Q: What does ωB97M(2)//PBE0-D3(BJ) give for the gas-phase reaction GeMe3(NiPr2) → GeHMe3 + iPrN=CMe2 (remark: not checked against measurements)?
A: The activation enthalpy at 298 K (one step) is 296.8 kJ/mol.